interstitial H near the a-HfO2/a-In2O3 interface (z = 3.2 Å into a-In2O3 (z = 0 at interface 1), nearest bonded atoms 1 O at q = +1 and 1 In at q = -1) was studied in DFT-HSE06 (remark: one site in one model; a metastable level; includes a wider rearrangement of the stack; not converged with the cell's size; this method missed its lab check; includes rebonding), where its optical (vertical) transition level ε_opt(0→-1) with respect to the valence band maximum of amorphous In2O3 equals 2.64 eV, its ionic relaxation energy in charge state -1 after a vertical transition from charge state 0 equals 2.08 eV, its optical (vertical) transition level ε_opt(-1→0) with respect to the valence band maximum of amorphous In2O3 equals 0.24 eV, its ionic relaxation energy in charge state 0 after a vertical transition from charge state -1 equals 0.32 eV and its configuration-coordinate difference ΔQ between the 0 and -1 charge states equals 20.9 amu^½ Å.